DFT results

tetragonal CdZn$_{2}$S$_{3}$ (I$\bar{4}$m2, #119), biaxial ε$_{∥}$ = +0.75%, (001) plane / Stillinger-Weber (force field) / strain energy 0.937 meV/atom / mean in-plane normal stress in the tension-positive convention 0.932 GPa